Calculated properties

r2SCAN+U predicts that Ti₃NbO₈ in Cmc2₁, no. 36 has an electron density of states mass of 7.8 m_e, an effective density of conduction states at 300 K of 5.5e+20 per cm³, a distance to the next conduction band of its spin of 0.05 eV, a hole mass of 2.6 m_e, a hole density of states mass of 4.5 m_e and an effective density of valence states at 300 K of 2.4e+20 per cm³.
r²SCAN predicts that Ba₂ThPoO₆ in R-3, no. 148 has an electron density of states mass of 2.5 m_e, an effective density of conduction states at 300 K of 9.8e+19 per cm³, a distance to the next conduction band of 0.26 eV, a hole mass of 0.65 m_e, a hole density of states mass of 1.3 m_e and an effective density of valence states at 300 K of 3.7e+19 per cm³.
r2SCAN+rVV10 gives C13H15BrF4N2 in Cc an electron density of states mass of 8.3 m_e, an effective density of conduction states at 300 K of 6e+20 per cm³, a distance to the next conduction band of 0.00 eV, a hole mass of 21 m_e, a hole density of states mass of 14 m_e and an effective density of valence states at 300 K of 1.3e+21 per cm³.
r2SCAN+rVV10 gives La12Sn5S28 in P1 an electron density of states mass of 4.8 m_e, an effective density of conduction states at 300 K of 2.6e+20 per cm³, a distance to the next conduction band of 0.57 eV, a hole mass of 5.0 m_e, a hole density of states mass of 3.5 m_e and an effective density of valence states at 300 K of 1.6e+20 per cm³.
r²SCAN predicts that Cu₂Zn₃(AsO₄)₄ in P1, no. 1 has an electron density of states mass of 8.6 m_e, an effective density of conduction states at 300 K of 6.3e+20 per cm³, a distance to the next conduction band of 0.17 eV, a hole mass of 19 m_e, a hole density of states mass of 17 m_e and an effective density of valence states at 300 K of 1.7e+21 per cm³.
r²SCAN gives LiPa2TaO8 in Cmmm an electron density of states mass of 5.4 m_e, an effective density of conduction states at 300 K of 3.1e+20 per cm³, a distance to the next conduction band of 0.00 eV, a hole mass of 1.9 m_e, a hole density of states mass of 5.1 m_e and an effective density of valence states at 300 K of 2.9e+20 per cm³.
r²SCAN gives Th3P2N2 in R-3m an electron density of states mass of 2.1 m_e, an effective density of conduction states at 300 K of 7.6e+19 per cm³, a distance to the next conduction band of 1.24 eV, a hole mass of 1.2 m_e, a hole density of states mass of 2.4 m_e and an effective density of valence states at 300 K of 9.3e+19 per cm³.
r²SCAN predicts that K3NpO2F5 in I41/amd has an electron density of states mass of 29 m_e, an effective density of conduction states at 300 K of 3.9e+21 per cm³, a distance to the next conduction band of its spin of 0.00 eV, a distance to the conduction bottom of the other spin of 0.18 eV, a hole density of states mass of 32 m_e and an effective density of valence states at 300 K of 4.5e+21 per cm³.